Simulation summary

Task: estimate the DFT (PBEsol) result for monoclinic Sc2Cr2CSi2 (C2/m, #12).
Answer: lowest zone-center optical phonon frequency (negative if imaginary) 190.1 1/cm

Task: estimate the TM result for cubic Y2ZnIn (Fm-3m, #225) (remark: doubtful: it includes the strain energy of another functional's geometry).
Answer: ΔH_f -0.45 eV per atom

Q: What does r2SCAN+D3(BJ) give for orthorhombic CuAgHgSiSe2Te2 (Aem2, #39) (remark: doubtful: it includes the strain energy of another functional's geometry)?
A: The excess enthalpy over a mechanical mixture of Aem2 Cu2HgSiSe2Te2 and Aem2 Ag2HgSiSe2Te2 is -14.39 meV per atom.

Q: What does r2SCAN+rVV10 give for Sn substituting for In in LiInSi2O6 (C2/c) (1 in 4)?
A: The ΔE_sub is 2.14 eV.

Task: estimate the mTASK result for lead substituting for silver (Pb_{Ag}) in monoclinic RbAg2PS2Se2 (C2, #5) (1 in 8).
Answer: total magnetization of the cell 0.993 μ_B and largest single-site spin moment (m_max) 0.263 μ_B

Task: estimate the DFT (LDA) result for a neutral Zr vacancy (next to 2 C and 4 N) in ZrNbCN (Pmm2) (32-atom cell).
Answer: density of electronic states g(E) within roughly 0.4 eV on either side of the Fermi level 0.331 states/eV per atom

Task: estimate the DFT (r2SCAN) result for triclinic CuClI (P-1, #2) (remark: doubtful: it includes the strain energy of another functional's geometry).
Answer: ΔH_f -0.50 eV per atom

Task: estimate the r2SCAN+D3(BJ)-ATM result for niobium substituting for ruthenium (Nb_{Ru}) in pyrite-type RuO2 (1 in 8).
Answer: density of electronic states g(E) within roughly 0.4 eV on either side of the Fermi level 0.553 states/eV per atom

Q: What does DFT (PBEsol) give for tetragonal Ba2IrPt3Ge4 (P-4m2, #115)?
A: The density of electronic states g(E) within roughly 0.4 eV on either side of the Fermi level is 0.557 states/eV per atom.

Task: estimate the hybrid DFT (HSE06) result for a neutral silicon vacancy (V_{Si}) in tetragonal BaAlSiF (P4/nmm, #129) (32-atom cell).
Answer: calculated gap between the highest occupied and lowest unoccupied levels 0.000 eV

Task: estimate the PET-OMAD-S (machine-learned potential) result for monoclinic Pb3Sn3S4Se2 (Cm, #8).
Answer: average volume per atom 25.5 Å^3/atom

Q: What does optB88-vdW give for tetragonal Hf2TaNbN2 (P4mm, #99)?
A: The calculated E_g is 0.00 eV.

Task: estimate the PET-MAD-S 1.6 (machine-learned potential) result for a (0001)-oriented rhombohedral Ta4Mo surface (R-3m, #166) (4.7 Å film).
Answer: E_surf 3.42 J/m²

Task: estimate the r2SCAN+D3(BJ)-ATM result for hydrogen substituting for oxygen (H_{O}) (1-fold site) in α-V2O5 (5% H).
Answer: total magnetization of the cell 1 μ_B and largest single-site spin moment (m_max) 0.316 μ_B

Task: estimate the DFT (r2SCAN) result for Ag2Cr2SiS6 (C2/m) (remark: not the ground state).
Answer: electron band mass 0.52 m0

Q: What does DFT (r2SCAN) give for a neutral sulfur-on-tellurium antisite (S_{Te}) (site 1 of 3) in monoclinic Cd5SSeTe3 (Cm, #8) (30-atom cell)?
A: The mean radial displacement of the defect's first coordination shell (positive outward) is -0.218 Å and the largest displacement magnitude among host-lattice atoms is 0.228 Å.